First-principles data

Zn3H2Cl4 (space group Fdd2, orthorhombic); r²SCAN; ΔEf: -0.87 eV/atom
EuPd2 (space group Fd-3m); r²SCAN; ΔEf: -0.75 eV/atom
MgZnMn3Ti3O12 (space group R3); r²SCAN; ΔEf: -2.65 eV/atom
PbOsCl6 (space group R-3, rhombohedral); r2SCAN+rVV10; ΔEf: -0.92 eV/atom
MgMnP2O6 (space group P312, trigonal); r2SCAN+U; ΔEf: -2.48 eV/atom
MoGa2 (space group Cmcm, orthorhombic); r²SCAN; ΔEf: -0.18 eV/atom
Y2MgCd (space group Fm-3m); r²SCAN; ΔEf: -0.25 eV/atom
CaMnCl4 (space group I41/a); r2SCAN+U+rVV10; ΔEf: -2.15 eV/atom
BaSnF6 (space group P63/mmc); GGA-PBE; ΔEf: -3.06 eV/atom
Fe2O3 (diiron trioxide) (space group C2/c, monoclinic); r2SCAN+U; ΔEf: -1.66 eV/atom; vs experiment: Fe2O3 (hematite, R-3c): formation enthalpy -196.5 kcal/mol, or -1.704 eV/atom (298 K)
ScTiNb2CN3 (space group P3m1, trigonal); r²SCAN; ΔEf: -1.57 eV/atom
K3NiGe5 (space group R32); r²SCAN; ΔEf: -0.16 eV/atom